Calculated properties

## amorphous HfO2 with 6.7 OH per nm², reaction O-H* + MoCl5 → O-MoCl4* + HCl at a full inhibitor layer of trimethoxy(propyl)silane (bound by Si(nPr)(OMe)3 + H* → SiC5H13O2* + CH4O; 2.5 per nm²), 1.19 nm² cell, gas at 10 Pa
transition-state theory on rev-vdW-DF2//r²SCAN+rVV10 results
remark: not checked against measurements; from a constrained structure, not a true saddle; one patch of a glass that a learned potential made; other bonds change too; the true top may be higher; with estimated vibrations
log₁₀ of the net reaction rate per surface site (s⁻¹) at 250 °C, side reactions ignored: -15.3
log₁₀ of the net reaction rate per surface site (s⁻¹) at 400 °C, side reactions ignored: -12.3
log₁₀ of the net reaction rate per surface site (s⁻¹) at 550 °C, side reactions ignored: -10.4

## clean (110) facet of Mo, H2 adsorbed on a full inhibitor layer of trimethoxy(phenyl)silane (bound by SiPh(OMe)3 → SiC9H13O3* + ½ H2; 1.3 per nm²), 1.54 nm² supercell, gas pressure 10 Pa
transition-state theory on rev-vdW-DF2//r²SCAN+rVV10 results
remark: r2SCAN+rVV10 missed its lab check on layers' densities and losses
lg θeq for molecular adsorption at 250 °C, with no reactions considered: -7.3

## clean (110) facet of W, reaction [C4H9S]* + Si2Cl6 → Cl* + [C4H9S]Si(SiCl3)Cl2 at a full inhibitor layer of butanethiol (bound by BuSH → C4H9S* + ½ H2; 6.1 per nm²), less one molecule per cell,, surface cell area 1.48 nm²
optB88-vdW//r²SCAN+rVV10 results
remark: not checked against measurements; the reference layer relaxed to a lower form
reaction energy from the separated reactants to the separated products: 0.72 eV

## hydroxylated m-ZrO2(-111) slab carrying 4.5 bridging OH per nm², reaction [C2H5O]* + Ru(tmm)(CO)3 → [C2H5O]Ru(tmm)(CO)2* + CO (Ru(tmm)(CO)3 = tricarbonyl(trimethylenemethane)ruthenium) at a full inhibitor layer of ethanol (bound by EtOH + OH* → C2H5O* + H2O; 4.5 per nm²), 1.33 nm² supercell, gas pressure 10 Pa
transition-state theory on optB88-vdW//r²SCAN+rVV10 results
remark: not checked against measurements; an unconfirmed saddle; with estimated vibrations
log₁₀ of the net reaction rate per surface site (s⁻¹) at 150 °C, side reactions ignored: -20.1
log₁₀ of the net reaction rate per surface site (s⁻¹) at 250 °C, side reactions ignored: -16.4
log₁₀ of the net reaction rate per surface site (s⁻¹) at 350 °C, side reactions ignored: -13.9

## Ru(0001), with a quarter layer of O in hcp hollows (2×2), reaction Ru(tmm)(CO)3 → C7H5O3Ru* + H* (by C-H scission, on the surface's metal atoms; Ru(tmm)(CO)3 = tricarbonyl(trimethylenemethane)ruthenium) at a full inhibitor layer of (dimethylamino)trimethylsilane (bound by SiMe3(NMe2) → SiC3H9* + C2H6N*; 1.1 per nm²), 1.76 nm² cell, gas at 10 Pa
transition-state theory on r²SCAN+rVV10 results
remark: not checked against measurements; no path to this product was searched; the inhibitors move aside, over an unknown barrier; with estimated vibrations
log10 of the back-reaction rate constant in s⁻¹ at 250 °C: 6.1

## bare TiN(100), reaction MoO2Cl2 → MoO2Cl* + Cl* at a full inhibitor layer of 1,2-ethanedithiol (bound by ethanedithiol → C2H5S2* + ½ H2; 3.4 per nm²), less one molecule per cell,, 1.78 nm² cell
r²SCAN+rVV10 results
remark: an unconfirmed saddle; the reference layer relaxed to a lower form
transition-state Mo–Cl distance (reacting atoms): 2.80 Å
transition-state Cl–Ti distance (reacting atoms): 2.67 Å

## clean (111) facet of Cu, reaction HfCp2Me2 → HfC11H13* + CH3* (HfCp2Me2 = bis(cyclopentadienyl)dimethylhafnium) at a full inhibitor layer of pyridine (bound by pyridine → C5H4N* + ½ H2; 4.7 per nm²), 1.48 nm² supercell, gas pressure 10 Pa
transition-state theory on rev-vdW-DF2//r²SCAN+rVV10 results
remark: not checked against measurements; a structure isn't fully relaxed; a surface atom is drawn up, over an unknown barrier; from a constrained structure, not a true saddle; the final products' energy is unknown; the inhibitors move aside, over an unknown barrier; with estimated vibrations
log₁₀ of the net reaction rate per surface site (s⁻¹) at 150 °C, side reactions ignored: -55.1
log₁₀ of the net reaction rate per surface site (s⁻¹) at 250 °C, side reactions ignored: -44.9
log₁₀ of the net reaction rate per surface site (s⁻¹) at 350 °C, side reactions ignored: -38.0

## SiO2(101) in the α-cristobalite phase functionalized with Si-H groups at 4.9 nm⁻², RuO4 adsorbed, 1.63 nm² supercell, gas pressure 10 Pa
transition-state theory on r²SCAN+rVV10 results
remark: not checked against measurements; a lower, reacted state exists
lg θeq for molecular adsorption at 250 °C, with no reactions considered: -8.6

## amorphous Si3N4 with surface densities of 4.3 NH2 and 4.3 NH per nm², reaction [C6H5O]* + Ru(EtCp)2 → EtCp* + [C6H5O]Ru(EtCp) (Ru(EtCp)2 = bis(ethylcyclopentadienyl)ruthenium) at a full inhibitor layer of phenol (bound by phenol → C6H5O* + H*; 1.7 per nm²), less one molecule per cell,, surface cell area 1.16 nm²
rev-vdW-DF2//r²SCAN+rVV10 results
remark: not checked against measurements; from a constrained structure, not a true saddle; its edge-sharing tetrahedra may be unusually reactive; one patch of a glass that a learned potential made; the slab has a lower form
ETS relative to the separated reactants: 4.19 eV
Ea from the adsorbed state: 5.29 eV

## a-Al2O3 with an OH site density of 7.2 sites/nm², reaction C4H11O3Si* + H2 → Si(nBu)(OH)3 + H* at a full inhibitor layer of butyltrihydroxysilane (bound by Si(nBu)(OH)3 + OH* → SiC4H11O3* + H2O; 3.6 per nm²), 1.11 nm² supercell, gas pressure 10 Pa
transition-state theory on ωB97M-V//r²SCAN+rVV10 results
remark: r2SCAN+rVV10 missed its lab check on layers' densities and losses; one patch of a glass that a learned potential made; the slab has a lower form
log₁₀ of the net reaction rate per surface site (s⁻¹) at 150 °C, side reactions ignored: -26.6
log₁₀ of the net reaction rate per surface site (s⁻¹) at 250 °C, side reactions ignored: -21.2
log₁₀ of the net reaction rate per surface site (s⁻¹) at 350 °C, side reactions ignored: -17.5
log₁₀ of the net reaction rate per surface site (s⁻¹) at 450 °C, side reactions ignored: -14.8

## clean (001) surface of C54-TiSi2, (1-ethyl-1,4-cyclohexadiene)(ethylbenzene)ruthenium adsorbed, surface cell area 1.57 nm²
r²SCAN+rVV10 results
remark: the adsorbed molecule has a nearly broken bond; the slab has a lower form
dipole moment change per cell upon adsorption (positive end outward = positive): 0.38 e Å
ΔΦ: -0.46 eV
zero-point vibrational energy correction to E_ads: -0.03 eV
harmonic adsorption entropy at 250 °C and 1 bar: -192 J/(mol K)

## model native oxide of Mo: a-MoO3, 4.1 OH nm⁻², (1-ethyl-1,4-cyclohexadiene)(ethylbenzene)ruthenium adsorbed, 1.46 nm² supercell, gas pressure 10 Pa
transition-state theory on HSE06-D3(BJ)//r²SCAN+rVV10 results
remark: not checked against measurements; one patch of a glass that a learned potential made
lg θeq for molecular adsorption at 250 °C, with no reactions considered: 0.0